{"compound": "SrSc2HfO6", "space_group": "R-3", "method": "TM", "conduction-band effective mass [mₑ]": 1.42}
{"compound": "BaTiWO6", "space_group": "P312", "method": "MS1", "remark": "doubtful", "conduction-band effective mass [mₑ]": 2.42}
{"compound": "Au2 Ba1 Se1 Si1 Te3", "space_group": "P1", "method": "PBEsol", "remark": "doubtful: the gap is so narrow that the bands may be inverted", "conduction-band effective mass [mₑ]": 0.28}
{"compound": "ordered PbS0.5Se0.5", "space_group": "I-42d", "method": "r²SCAN", "remark": "doubtful", "conduction-band effective mass [mₑ]": 0.47}
{"compound": "Mg5 S2 Se3 Te1 Zn1", "space_group": "P1", "method": "OFR2", "conduction-band effective mass [mₑ]": 0.22}
{"compound": "Au2 La2 O1 S5", "space_group": "P1", "method": "PBEsol", "conduction-band effective mass [mₑ]": 0.52}
{"compound": "rubidium tin hydride (RbSnH)", "space_group": "P2_1/m", "method": "HLE17", "conduction-band effective mass [mₑ]": 0.20}
{"compound": "ordered AlP0.5As0.5", "space_group": "R-3m", "method": "PBEsol", "conduction-band effective mass [mₑ]": 0.18}